Calculated properties

Sc₃Si₄Bi₃ (#10) | r2SCAN+rVV10 | average volume per atom: 23 Å³ per atom
FeRuSi₂ (#4) | DFT-r2SCAN | mass density: 7.21 g/cm³ | decomposition energy (negative if stable): 28 meV atom⁻¹ | cohesive energy: 5.53 eV/atom | DOS at the Fermi level: 0.38 per eV per atom
K2O (Pnma) | DFT-PBEsol | mass density: 2.65 g/cm³ | decomposition energy (negative if stable): 32 meV atom⁻¹ [measured: K2O (CaF2 type, Fm-3m): density = 2.32 g/cm³]
YRuVO6 (Pc) | r2SCAN+rVV10 | mass density: 5.14 g/cm³ | decomposition energy (negative if stable): 62 meV atom⁻¹ | cohesive energy: 6.25 eV/atom | DOS at the Fermi level: 0.11 per eV per atom
LiAgAl2Te4 (Pm) | r2SCAN+rVV10 | average volume per atom: 29 Å³ per atom
Na2AuAs (Cmcm) | r2SCAN+rVV10 | average volume per atom: 22 Å³ per atom
Zn2GaAsN4 (I-42m) | DFT-r2SCAN | average volume per atom: 11 Å³ per atom
Co3Ni (Pm-3n) | DFT-r2SCAN | net magnetization: 1.5 Bohr magnetons per atom
K₆BeSi₈ (#205) | DFT-r2SCAN | average volume per atom: 32 Å³ per atom
TaNiB (Pmmn), (102) surface, no spin | DFT-r2SCAN | surface formation energy: 3.0 J m-2
GdIBr (#160) | DFT-r2SCAN (remark: the magnetic order is undecided) | net magnetization: 2.7 Bohr magnetons per atom
CdTe (P42/mnm), (301) surface | r2SCAN+rVV10 | surface formation energy: 0.3 J m-2
LaZnPO (P4/nmm), (102) surface | DFT-r2SCAN | surface formation energy: 0.7 J m-2
InSbO₃ (#148) | r2SCAN+rVV10 | mass density: 5.68 g/cm³ | decomposition energy (negative if stable): 59 meV atom⁻¹ | cohesive energy: 4.42 eV/atom
K2NiF4-type Ca₂SiO₄ (#139) | DFT-r2SCAN | mass density: 3.86 g/cm³ | decomposition energy (negative if stable): 153 meV atom⁻¹ | cohesive energy: 6.06 eV/atom [measured: Ca2SiO4 (form I, monoclinic, P21/c): density = 3.27 g/cm³]
Nb₂WO₅I₆ (#5) | r2SCAN+D4 | calculated smallest direct band-gap energy E_g,dir: 0.47 eV